Calculated properties

[DFT (r2SCAN)] Cu2AgZn2Ga2 (space group C2/m): resistivity times mean free path along worst axis = 16.0 ×10⁻¹⁶ Ω m²
[DFT (r2SCAN)] Au2Al2Sn (space group No. 194): resistivity times mean free path along worst axis = 39.2 ×10⁻¹⁶ Ω m²
[DFT (r2SCAN)] Ti5Pt4Au (space group No. 123): resistivity times mean free path along worst axis = 14.6 ×10⁻¹⁶ Ω m²
[DFT (r2SCAN)] CaNiGa4 (space group No. 63): resistivity times mean free path along worst axis = 21.2 ×10⁻¹⁶ Ω m²
[r²SCAN+rVV10] Mn2AsTe2 (space group No. 166): resistivity times mean free path along worst axis = 26.5 ×10⁻¹⁶ Ω m², spin polarisation of current = 66 %
[DFT (r2SCAN)] Y3RhGa3Sn2 (space group P-62m): resistivity times mean free path along worst axis = 31.2 ×10⁻¹⁶ Ω m²
[DFT (r2SCAN)] Y4Rh3Zn (space group No. 123): resistivity times mean free path along worst axis = 12.9 ×10⁻¹⁶ Ω m²
[DFT (r2SCAN)] CaY2CBi (space group No. 123): resistivity times mean free path along worst axis = 23.2 ×10⁻¹⁶ Ω m²
[DFT (r2SCAN)] Au4GaBi (space group No. 12): resistivity times mean free path along worst axis = 29.9 ×10⁻¹⁶ Ω m²
[DFT (r2SCAN)] Au8Zn3Al2 (space group No. 65): resistivity times mean free path along worst axis = 13.1 ×10⁻¹⁶ Ω m²
[DFT (r2SCAN)] Ca6In5Ge (space group No. 65): resistivity times mean free path along worst axis = 21.0 ×10⁻¹⁶ Ω m²
[DFT (r2SCAN)] Rh2IrIn3 (space group No. 65): resistivity times mean free path along worst axis = 19.1 ×10⁻¹⁶ Ω m²
[DFT (r2SCAN)] Ca2Ni2GaC (space group Immm): resistivity times mean free path along worst axis = 57.4 ×10⁻¹⁶ Ω m²
[DFT (r2SCAN)] Sc2Ti4Ge3N3 (space group C2/c): resistivity times mean free path along worst axis = 29.8 ×10⁻¹⁶ Ω m²
[DFT (r2SCAN)] Sr2ZrPd3Sb4 (space group No. 115): resistivity times mean free path along worst axis = 130 ×10⁻¹⁶ Ω m²
[DFT (r2SCAN)] Nb7Mo5 (space group No. 65): resistivity times mean free path along worst axis = 9.15 ×10⁻¹⁶ Ω m²
[DFT (r2SCAN)] YCo2GaC (space group No. 63): resistivity times mean free path along worst axis = 26.4 ×10⁻¹⁶ Ω m²
[DFT (r2SCAN)] BaLaPd2 (space group No. 11): resistivity times mean free path along worst axis = 24.3 ×10⁻¹⁶ Ω m²
[DFT (r2SCAN)] Sc5PdPt4 (space group No. 123): resistivity times mean free path along worst axis = 10.3 ×10⁻¹⁶ Ω m²
[DFT (r2SCAN)] Hf3Mo2Zn (space group No. 65): resistivity times mean free path along worst axis = 14.6 ×10⁻¹⁶ Ω m²
[DFT (r2SCAN)] La6Pd2In (space group No. 71): resistivity times mean free path along worst axis = 32.5 ×10⁻¹⁶ Ω m²
[DFT (r2SCAN)] Sc2Co3Ru (space group No. 166): resistivity times mean free path along worst axis = 16.9 ×10⁻¹⁶ Ω m², spin polarisation of current = 21 %
[DFT (r2SCAN)] Ba2Ca3Pt2 (space group No. 12): resistivity times mean free path along worst axis = 43.6 ×10⁻¹⁶ Ω m²
[DFT (r2SCAN)] YAuAl2 (space group Cmcm): resistivity times mean free path along worst axis = 29.5 ×10⁻¹⁶ Ω m²
[DFT (r2SCAN)] La2Pt3CuSi4 (space group P-4m2): resistivity times mean free path along worst axis = 25.5 ×10⁻¹⁶ Ω m²
[DFT (r2SCAN)] CaMg6Ga2 (space group No. 123): resistivity times mean free path along worst axis = 18.1 ×10⁻¹⁶ Ω m²
[DFT (r2SCAN)] ScTi4Pt5 (space group No. 123): resistivity times mean free path along worst axis = 10.8 ×10⁻¹⁶ Ω m²
[DFT (r2SCAN)] CaFe2Al10 (space group No. 63): resistivity times mean free path along worst axis = 50.9 ×10⁻¹⁶ Ω m², spin polarisation of current = 75 %
[r²SCAN+rVV10] Sr2NiIrGe2 (space group Ibam): resistivity times mean free path along worst axis = 34.1 ×10⁻¹⁶ Ω m²
[DFT (r2SCAN)] ScRh3Zn2 (space group No. 164): resistivity times mean free path along worst axis = 17.8 ×10⁻¹⁶ Ω m²
[DFT (r2SCAN)] Ta2NbAu (space group No. 65): resistivity times mean free path along worst axis = 18.4 ×10⁻¹⁶ Ω m²
[r²SCAN+rVV10] PdZrTe3 (space group P21/m): resistivity times mean free path along worst axis = 60.4 ×10⁻¹⁶ Ω m²